Computed values

Formula  Symmetry  System  Theory  Result
Ac1 Al1 Pt2  P63/mmc  V_Pt[0] defect, Pt-rich  r2SCAN  E_form 1.91 eV
Mo4 Nb3 Ti2(110) surface  I4/mmm  -  r2SCAN  specific surface energy 2.39 J m⁻²